AgCu$_{4}$Al$_{2}$(100) surface (No. 139) (t$_{film}$ = 4.5 Å) was studied in r2SCAN+D3(BJ)-ATM (remark: doubtful), where its density of states within about 0.2 eV of the Fermi energy equals 0.422 states/eV per atom.
Within r2SCAN+rVV10, the neutral selenium vacancy (site 2 of 4) in WMo$_{3}$Se$_{8}$ (No. 44) (supercell size: 24 atoms, reference: pure elements) is found to have a defect formation energy of 3.2 eV.
Within GGA-PBEsol, the (001) surface of GdVO4 (I41/a) (5.6 Å film) is found to have a magnetic moment of 1.2 μB/atom.
Mg2LaPt2 (I4/mmm) was studied in DFT-LDA, where its density of states within about 0.2 eV of the Fermi energy equals 0.448 states/eV per atom.
Within MACE-MPA-0 (machine-learned potential), WMo$_{2}$Ge$_{4}$Si$_{2}$ (No. 42) is found to have a volume of 15 Å³ per atom.
Within r²SCAN, the (100) surface of KHBr2 (I4/mcm) (3.6 Å film) is found to have an ionization potential (IP) of 7.1 eV.
Within r2SCAN+rVV10, the (100) surface of CoPdP (P4/nmm) (3.6 Å film) (remark: doubtful) is found to have a work function φ of 4.9 eV.
Hf substituting for Po in Cs2PoI6 (Fm-3m) (1 in 4) was studied in PET-MAD-S 1.6 (machine-learned potential), where its substitutional energy equals -4.0 eV.
Tantalum substituting for antimony in Sb$_{2}$Se$_{2}$Te (No. 166) (site fraction 1/14) was studied in DD-RSH-CAM, where its calculated largest E$_{g}$ near the Fermi energy equals 0.728 eV.
MgBe$_{7}$C$_{4}$ (No. 215) was studied in SG4 (remark: doubtful), where its low-frequency dielectric constant equals 17.
Ga$_{5}$As$_{4}$Sb(100) surface (No. 119) (t$_{film}$ = 6.1 Å) was studied in r²SCAN, where its ionization potential (IP) equals 4.9 eV.
L12 TaIr$_{3}$ (No. 221) was studied in DFT-LDA, where its density of states within about 0.4 eV of the Fermi energy equals 0.426 states/eV per atom.
HfZr$_{5}$Al$_{6}$ (No. 12) (intermediate pair) was studied in GGA-PBEsol, where its density of states within about 0.4 eV of the Fermi energy equals 0.793 states/eV per atom and its pair association energy (negative favors association) equals -0.004 eV.
RbLiH$_{2}$Cl$_{4}$ (No. 23) was studied in PBEsol+D3, where its volume equals 22 Å³ per atom.
Within PET-MAD-S 1.6 (machine-learned potential), CuAuSn (No. 216) is found to have a minimum optical phonon frequency ω$_{min}$ at the Γ point (imaginary modes negative) of 94.32 cm-1.
Within DFT-LDA, Fe$_{3}$Ga$_{2}$(11-20) surface (No. 166) (t$_{film}$ = 8.1 Å) (remark: doubtful: it includes the strain energy of another functional's geometry) is found to have a γ$_{surf}$ of 2.3 J m-2.